We ran r2SCAN ΔSCF on r2SCAN+rVV10 geometries on an N atom (bonded to 2 C and Hf, and to Zr of the surface; one of 2 alike) of intact adsorbed HfCp(NMe2)3 on hydroxylated m-ZrO₂(1̄11) at a bridging OH coverage of 4.5 nm⁻² (coverage 0.75 per nm²) (remark: not checked against measurements; partly dissociated, with a bond stretched by over 18%; at best metastable, as a reacted form is lower; a bond of the surface opens) and found that its N 1s CLS referenced to N bonded to 2 C and Hf in free CpHf(NMe2)3, average of 3 like atoms is -0.37 eV, its ΔEIS(N 1s) relative to N bonded to 2 C and Hf in gaseous HfCp(NMe2)3, averaged over 3 such atoms is 0.77 eV and its final-state contribution to the N 1s core-level shift vs. N bonded to 2 C and Hf in gas-phase HfCp(NMe2)3, averaged over 3 such atoms is -1.14 eV.
When the band of the O-H stretch of weakly hydrogen-bonded OH bonded to Si (the lower in wavenumber of 2 such; 3 modes per cell) at the reacting site before the step O-H* + Hf(OiPr)4 → O-Hf(OiPr)3* + iPrOH on hydroxylated α-cristobalite SiO₂(101) (single silanols, 4.9 OH/nm²) (1.6 nm² cell) is calculated with PBEsol (remark: such values missed their lab check in r2SCAN+rVV10), the harmonic band position averaged over modes with intensities as weights is 3490 cm⁻¹.
When a pair made of a vacant N site and substitutional O on the N site in wurtzite gallium(III) nitride (P6₃mc) (net spin 1 μB at charge +1 and 0 μB at charge 0) is calculated with DD-r2SCAN, the ΔQ (+1/0) is 2.88 amu^½ Å and the maximum displacement of any atom between the q = +1 and q = 0 geometries is 0.16 Å.
We ran r2SCAN+rVV10 on a shorted capacitor of wurtzite Al0.86B0.14N (0001) between W(111) electrodes (8 cation planes thick, ordered alloy with zigzag chains of the rarer cation, bcc W strained to fit the film, abrupt single-domain model) (remark: the same calculation in HSE06 missed its lab check) and found that its electron SBH at the interface on the tail side of the polarization vector is 3.02 eV, its electron Schottky barrier height with polarization pointing toward the interface is 2.28 eV, its hole barrier height for polarization directed away from the interface is 2.04 eV and its φBp at the interface where P points from the film into the electrode is 2.78 eV.